ZnSn$_{2}$CuO$_{4}$ in P4mm (under 1 GPa pressure) was studied in r2SCAN+D3(BJ), where its volume equals 13.8 Å³/atom. Na$_{3}$H$_{6}$TaO$_{7}$ in R3 was studied in GGA-PBE, where its calculated band gap equals 4.29 eV.